First-principles data

Ta2NbCN2 (Amm2) by DFT (r2SCAN) -> density of states within about 0.4 eV of the Fermi level 0.229 states/eV per atom
As2LaRh2Y (Pmm2), superlattice period 2 + 2 by DFT (r2SCAN) -> density of states within about 0.4 eV of the Fermi level 0.526 states/eV per atom
D0a NbNi3 by DFT (PBE) -> density of states within about 0.4 eV of the Fermi level 0.694 states/eV per atom
ordered Hf0.5Ti0.5Si (Pmc21), superlattice period 1 + 1 by rSCAN -> density of states within about 0.4 eV of the Fermi level 0.326 states/eV per atom
CN2Nb2Ta2 (I-4m2), superlattice period 1 + 1 by rSCAN -> density of states within about 0.4 eV of the Fermi level 0.413 states/eV per atom
ordered Pt3Sb0.5As0.5 (I4mm), superlattice period 1 + 1 by LDA (VWN) -> density of states within about 0.4 eV of the Fermi level 0.487 states/eV per atom
H7Hf2OZr2 (Pm), superlattice period 2 + 2 by AM05 (remark: doubtful) -> density of states within about 0.4 eV of the Fermi level 0.287 states/eV per atom
AlLaPt2Si (P4/nmm) by DFT (PBE) -> density of states within about 0.4 eV of the Fermi level 0.549 states/eV per atom